{"compound": "ZnGe0.375Si0.625P2", "space_group": "#122", "system": "random mixed crystal", "method": "HSE", "calculated band gap with SOC [eV]": 1.97, "calculated E_g (direct) [eV]": 1.99, "calculated band-gap bowing [eV]": 0.09}
{"compound": "PaOIBr", "space_group": "#160", "method": "r²SCAN+rVV10", "calculated band gap with SOC [eV]": 0.00}